Simulation summary

Within PBE, Sr2ZrTiO6 in P4/mmm (6 GPa) (remark: doubtful) is found to have an orientationally averaged effective hole mass (harmonic average) of 1.288 mₑ.
GaAl2As3 in Imm2 (-1.2% [100] uniaxial strain) was studied in LDA, where its orientationally averaged effective hole mass (harmonic average) equals 0.187 mₑ, its E_strained − E_unstrained equals 1.167 meV per atom and its uniaxial normal stress (compression negative) equals -1.390 GPa.
Within LAK, ordered Sn0.25Si0.75O2 in P-4m2 (remark: doubtful) is found to have an orientationally averaged effective hole mass (harmonic average) of 2.322 mₑ.
Sc2AlN3 in Immm ((001) biaxial strain, ε = +3%) was studied in r2SCAN, where its orientationally averaged effective hole mass (harmonic average) equals 0.446 mₑ, its E_strained − E_unstrained equals 28.36 meV per atom and its half-trace of the in-plane stress tensor (compression negative) equals 14.14 GPa.